Computed values

[DFT (PBEsol)] intermetallic Mg2La2Pd [I4/mmm], +3% equibiaxial strain in (001), other strain components zero (remark: doubtful): density of states within about 0.2 eV of the Fermi level = 0.830 states/eV per atom